First-principles data

[DFT-PBEsol] C₅SiN₈ (I4̄, tetragonal) (remark: doubtful): hole eff. mass (directional harmonic avg.) = 1.193 m₀
[DFT (LDA)] TaSF₂ (P4/mmm, tetragonal), +2% biaxial strain in the (001) plane: electronic DOS in a window of about ±0.2 eV centered on the Fermi energy = 0.461 states/eV per atom, average v_F = 5.071 10⁵ m/s, ⟨σ_∥⟩ (tension positive) = 5.695 GPa
[DFT-PBE] Ba₂TiSnO₆ (P4/mmm, tetragonal): volume per atom = 13.9 Å³ per atom
[DFT (r2SCAN)] GdMn₂Sb₂ (P3̄m1, trigonal): total DOS at the Fermi energy = 0.544 states/eV per atom, spin polarization near the Fermi level = -84.88 %, max. atomic spin moment m_s = 6.824 μ_B
[DFT-PBEsol] FePtNi₂ (Pmmm, orthorhombic): cell length a = 2.601 Å, cell length b = 3.517 Å, lattice constant c = 5.222 Å, ρ = 12.80 g/cm3, mean nearest-neighbour distance = 2.497 Å
[DFT-PBEsol] CeCu₂SiGe (I4mm, tetragonal), +1.6% biaxial strain in the (100) plane, other dimensions held: magnetic moment = 0.08 Bohr magnetons per atom
[SevenNet-l3i5 (machine-learned potential)] CuGa₂Al₃O₈ (Cm, monoclinic): volume per atom = 11.1 Å³ per atom
[PBE+D3(BJ)] ZnSn₃O₄ (I4mm, tetragonal), -1% uniaxial strain along [001]: ε_s = 16.8